{"formula": "TaPt6Zn", "sg": "No. 123", "xc": "DFT-r2SCAN", "theoretical density [g/cm3]": 19.36, "decomposition energy ΔE_d (compound minus competing phases) [meV atom⁻¹]": -39, "E_coh per atom [eV atom⁻¹]": 6.08, "total density of states (TDOS) at E_F [per eV per atom]": 0.49}
{"formula": "Mg7MnTa16O48", "sg": "No. 69", "xc": "DFT-HSE06", "theoretical density [g/cm3]": 7.84, "decomposition energy ΔE_d (compound minus competing phases) [meV atom⁻¹]": 4}
{"formula": "CaPd3O4", "sg": "No. 223", "xc": "DFT-r2SCAN", "theoretical density [g/cm3]": 7.35, "decomposition energy ΔE_d (compound minus competing phases) [meV atom⁻¹]": -104, "E_coh per atom [eV atom⁻¹]": 4.57, "total density of states (TDOS) at E_F [per eV per atom]": 0.13}
{"formula": "CdInAlTe4", "sg": "No. 82", "xc": "r2SCAN+rVV10", "theoretical density [g/cm3]": 5.38, "decomposition energy ΔE_d (compound minus competing phases) [meV atom⁻¹]": -4, "E_coh per atom [eV atom⁻¹]": 3.03}